Simulation summary

formula	symmetry	system	method	remark	result
YIn₃	Pm3̄m	on the lattice of YTl3	LDA	-	near-Fermi-level density of states (DOS, window half-width ≈ 0.2 eV) 0.470 states/eV per atom; Hill-averaged shear modulus GH 23.89 GPa; modulus of elasticity (Hill average) 61.66 GPa; elastic stiffness constant C11 80.65 GPa; elastic stiffness constant C12 33.15 GPa; elastic stiffness constant C44 23.99 GPa
HfTiW4	F-43m	+4.5% shear strain between [001] and [110]	r2SCAN	-	near-Fermi-level density of states (DOS, window half-width ≈ 0.2 eV) 0.385 states/eV per atom; strain energy per atom 11.90 meV atom⁻¹; shearing stress 4.867 GPa
HfV₂N₃	P3̄m1	on the lattice of HfZr2N3	r2SCAN	-	near-Fermi-level density of states (DOS, window half-width ≈ 0.2 eV) 0.371 states/eV per atom; spin polarization near the Fermi level 29.57 %; largest local spin magnetic moment μ_spin 0.606 μ_B
LaNiLi	P6̄2m	-1.2% uniaxial strain along [0001]	PBE+SOC	-	near-Fermi-level density of states (DOS, window half-width ≈ 0.2 eV) 0.625 states/eV per atom
SbSe	Fm3̄m	-	PBE	-	near-Fermi-level density of states (DOS, window half-width ≈ 0.2 eV) 0.722 states/eV per atom; average Fermi velocity 10.94 10⁵ m/s
PdAuAgBi	R3̄m	at 5 GPa	LDA	-	near-Fermi-level density of states (DOS, window half-width ≈ 0.2 eV) 0.294 states/eV per atom
TaPtS2Se2	C2/m	-	rev-vdW-DF2	-	near-Fermi-level density of states (DOS, window half-width ≈ 0.2 eV) 0.546 states/eV per atom
ZrCu	Pm3̄m	-	LDA	-	near-Fermi-level density of states (DOS, window half-width ≈ 0.2 eV) 1.293 states/eV per atom; average Fermi velocity 3.215 10⁵ m/s
NbSi₄C₅	P3m1	-	PBE	-	near-Fermi-level density of states (DOS, window half-width ≈ 0.2 eV) 0.318 states/eV per atom
CuZnAsF	P3m1	at 6 GPa	PBEsol	-	near-Fermi-level density of states (DOS, window half-width ≈ 0.2 eV) 0.293 states/eV per atom; average Fermi velocity 6.349 10⁵ m/s
NbTi₃Si₃Ge	Pm	-1% uniaxial strain along [100]	PBEsol	-	near-Fermi-level density of states (DOS, window half-width ≈ 0.2 eV) 0.580 states/eV per atom; strain energy per atom 0.605 meV atom⁻¹; longitudinal stress in uniaxial tension (+) or compression (−) -1.325 GPa
rock-salt ZrN	Fm-3m	+3% biaxial strain in the (001) plane	LDA	-	near-Fermi-level density of states (DOS, window half-width ≈ 0.2 eV) 0.329 states/eV per atom; average Fermi velocity 10.11 10⁵ m/s; strain energy per atom 40.95 meV atom⁻¹; direction-averaged in-plane stress σip (positive for tension) 17.28 GPa
NiZnInSn	P3m1	-	PBE	-	near-Fermi-level density of states (DOS, window half-width ≈ 0.2 eV) 0.462 states/eV per atom; average Fermi velocity 7.832 10⁵ m/s
PtPdNi₂Si₄	Pm	-	WC	-	near-Fermi-level density of states (DOS, window half-width ≈ 0.2 eV) 0.317 states/eV per atom
In3AlN2P2	P3m1	on the lattice of Ga3AlN2P2	PBEsol	-	near-Fermi-level density of states (DOS, window half-width ≈ 0.2 eV) 0.118 states/eV per atom
FeCoNi	P3m1	-1.5% uniaxial strain along [0001]	PBEsol	-	near-Fermi-level density of states (DOS, window half-width ≈ 0.2 eV) 1.291 states/eV per atom; average Fermi velocity 2.346 10⁵ m/s; spin polarization near the Fermi level -60.59 %; largest local spin magnetic moment μ_spin 2.335 μ_B; strain energy per atom 2.862 meV atom⁻¹; longitudinal stress in uniaxial tension (+) or compression (−) -5.048 GPa
TaMo₃As₄	P6̄m2	+2% uniaxial strain along [0001]	optB88-vdW	-	near-Fermi-level density of states (DOS, window half-width ≈ 0.2 eV) 0.414 states/eV per atom; strain energy per atom 5.023 meV atom⁻¹; longitudinal stress in uniaxial tension (+) or compression (−) 4.788 GPa
Cu₂FeGeTe₄	I4̄2m	at 4 GPa	PBEsol	-	near-Fermi-level density of states (DOS, window half-width ≈ 0.2 eV) 0.466 states/eV per atom; spin polarization near the Fermi level -36.15 %; largest local spin magnetic moment μ_spin 2.674 μ_B
cubic LaFeO3	Pm-3m	at 6 GPa	revPBE	-	near-Fermi-level density of states (DOS, window half-width ≈ 0.2 eV) 0.461 states/eV per atom; spin polarization near the Fermi level -55.47 %
Co₂Ni₂SiGe₃	Pm	on the lattice of Pd2Ni2SiGe3	LAK	-	near-Fermi-level density of states (DOS, window half-width ≈ 0.2 eV) 0.390 states/eV per atom
Ge₂Si₂C	R3m	-	PBEsol	-	near-Fermi-level density of states (DOS, window half-width ≈ 0.2 eV) 0.151 states/eV per atom
Pb₂HfNbO₆	P4/mmm	-	PBE	-	near-Fermi-level density of states (DOS, window half-width ≈ 0.2 eV) 0.374 states/eV per atom
Pt₃TeSSe₄	Cm	at 3 GPa	rev-vdW-DF2	-	near-Fermi-level density of states (DOS, window half-width ≈ 0.2 eV) 0.246 states/eV per atom
HfZrBr₃Cl₃	P31m	-	PBE+D3(BJ)	doubtful: the average over energy may be far from the value at the Fermi level itself, and can even change the other way	near-Fermi-level density of states (DOS, window half-width ≈ 0.2 eV) 0.299 states/eV per atom